Computed values

orthorhombic BVO4 (space group Cmmm) was studied in PET-OMat-S (machine-learned potential) (remark: doubtful: it relaxed to a cell whose proportions differ from the given one's by over 8%), where its volume equals 9.1 Å³/atom.
monoclinic ordered PtSi0.25Ge0.75 (space group Pm) was studied in DFT-PBEsol, where its volume equals 15.9 Å³/atom.
Within PET-OMAD-S (machine-learned potential), Cs2ClBr (space group P4/mmm) (+3.6% biaxial strain in the (001) plane) is found to have a volume of 37.8 Å³/atom.
Within DFT (LDA), monoclinic ordered In0.75Al0.25N (space group Pc) is found to have a volume of 13.8 Å³/atom.
D03 Cu3Al was studied in DFT (r2SCAN), where its volume equals 12.1 Å³/atom.
Within DFT (r2SCAN), tetragonal Pb2CGe (space group P-4m2) is found to have a volume of 25.3 Å³/atom.
Within DFT (LDA), In3P2As (space group P3m1) is found to have a volume of 25.4 Å³/atom.
Within DFT (LDA), tetragonal ordered ZnS0.5Se0.5 (space group P4/mmm) is found to have a volume of 16.6 Å³/atom.